DFT results

## Zr4Co2In4Sn (1 0 0) surface (#10), a half layer of Sn termination above In
r2SCAN results
outward shift δz of outer Sn atoms with respect to mid-slab: 0.18 Å

## Bi2MgS4 (1 0 0) surface (#12), Bi termination above S
r2SCAN results
outward shift δz of outer Bi atoms with respect to mid-slab: -0.14 Å